Computed values

Sr1 Zn12 in Fm-3c, cubic, (221)-oriented surface by r2SCAN → work function φ 3.9 eV
Co2 Ge3 in P-3m1, trigonal, (0001)-oriented surface by r2SCAN → work function φ 4.8 eV
Fe4Co in I4/mmm, (105) surface by r2SCAN → work function φ 4.9 eV
Mn3NiSb3 in Pnma, (101) surface by r2SCAN → work function φ 4.5 eV
C3 Ti1 V5 in C2/m, monoclinic, (10-1)-oriented surface by r²SCAN+rVV10 → work function φ 3.5 eV
Pt5 Si1 Ti1 in I4/mmm, tetragonal, (118)-oriented surface by r2SCAN → work function φ 5.3 eV
eta2-CuAl in C2/m, (31-3) surface by RPBE → work function φ 4.5 eV
YBCO (Ba2YCu3O7), (112) surface by r2SCAN → work function φ 4.3 eV; vs experiment: Ba2YCu3O7 (Pmmm): work function 6.1 eV (approximate)
Ga8 Pt3 Tm3 in Immm, orthorhombic, (123)-oriented surface by r2SCAN → work function φ 4.3 eV
Zr3Ta2N6 in P-3m1, (0001) surface by r2SCAN → work function φ 5.1 eV
Fe1 Ge1 Ir1 Ru1 in P21/m, monoclinic, (210)-oriented surface by r2SCAN → work function φ 4.9 eV
Mg1 Ru7 Ti6 in R-3, rhombohedral, (14-50)-oriented surface by r2SCAN → work function φ 4.5 eV
Ga1 N1 Ni3 in Pm-3m, cubic, (310)-oriented surface, NSP calculation by r2SCAN → work function φ 4.8 eV
B2 C1 V2 in R-3m, rhombohedral, (01-15)-oriented surface by r2SCAN → work function φ 4.5 eV
Mo2 Ni1 Pt1 in Pmma, orthorhombic, (201)-oriented surface, NSP calculation by r2SCAN → work function φ 4.7 eV
Ti3Ge in Cmcm, (130) surface by r2SCAN → work function φ 4.3 eV